First-principles data

When the gas-phase ligand exchange ZrCl4 + AlI3 → ZrCl3I + AlClI2 is calculated with collision-limit rate theory on r2SCAN-D4//ωB97X-D3(BJ) (remark: not checked against measurements; no saddle was found, and the real rate may be far lower), the upper bound on log10(k∞/cm³ molecule⁻¹ s⁻¹) at 100 °C is -9.8, the upper bound on log10(k∞/cm³ molecule⁻¹ s⁻¹) at 200 °C is -9.8, the upper bound on log10(k∞/cm³ molecule⁻¹ s⁻¹) at 300 °C is -9.7 and the upper bound on log10(k∞/cm³ molecule⁻¹ s⁻¹) at 400 °C is -9.7.
We ran collision theory for hard spheres 5 Å across on the formation of Cu(SiClF2) from CuCl and SiF2 via gas-phase insertion (remark: not checked against measurements; no saddle was found, and the real rate may be far lower; may be far slower at low pressure) and found that its upper bound on log10(k∞/cm³ molecule⁻¹ s⁻¹) at 100 °C is -9.5, its upper bound on log10(k∞/cm³ molecule⁻¹ s⁻¹) at 200 °C is -9.4, its upper bound on log10(k∞/cm³ molecule⁻¹ s⁻¹) at 300 °C is -9.4 and its upper bound on log10(k∞/cm³ molecule⁻¹ s⁻¹) at 400 °C is -9.3.